DFT results

r²SCAN gives a slab cut parallel to the (001) plane of CeTeCl (thickness ≈ 8 Å) a near-Fermi-level density of states (DOS, window half-width ≈ 0.2 eV) of 1.769 states/eV per atom, a spin polarisation near the Fermi level of 100 % and a maximum site-projected spin moment of 1.013 Bohr magnetons.
AM05 gives the point defect Hg_In in InNi2La (Pmma, no. 51) (site fraction 1/8) (remark: doubtful: it includes the strain energy of another functional's geometry) an energy of substitution of 0.10 eV.
GGA-PBEsol predicts that YMg2Si2 (P2/m, no. 10) has a near-Fermi-level density of states (DOS, window half-width ≈ 0.4 eV) of 0.343 states/eV per atom.
r²SCAN gives Ag3Au3In2 (C2) an Ag3In–Au3In mixing energy (I4/mmm endmembers as reference) of -41.47 meV atom⁻¹.
BLYP predicts that a slab cut parallel to the (11-20) plane of PdSrSb (~9 Å thick, indexed on the ordered crystal's axes, outermost Sb replaced by As) has a near-Fermi-level density of states (DOS, window half-width ≈ 0.2 eV) of 0.789 states/eV per atom.
r²SCAN gives Rh6MgSi4 (P-6m2, no. 187) an a-axis lattice constant of 6.993 angstrom and a c-axis lattice parameter of 3.642 angstrom.
r2SCAN+D3(BJ) predicts that Ga substituting for Si in Cu2HgSiS3Te (Cm) (1 in 4) (remark: doubtful: it includes the strain energy of another functional's geometry) has an energy of substitution of -0.12 eV.
HSE predicts that the point defect Pd_Ca in davemaoite (monocalcium silicate) (Pm-3m, no. 221) (12.5% Pd substitution) (remark: doubtful: the cells may differ in a second way, such as a distortion that only some of them made, so their differences needn't come from the stated change) has a calculated largest energy gap near the Fermi level of 3.868 eV and a calculated E_LUMO − E_HOMO of 1.584 eV.